Calculated properties

VCoSi (F-43m), (110) surface, thickness t = 9.6 Å by GGA-PBE → work function 4.4 eV
PbZrS2F2 (P4mm), freestanding sheet, layer count 2 by r²SCAN (remark: doubtful) → work function 7.1 eV
B20 RuGe, (001) surface, thickness t = 4.8 Å by GGA-PBE → work function 4.7 eV
HfTa2Nb2C5 (Cm), (010) surface, 6.7 Å film by GGA-PBE → work function 3.4 eV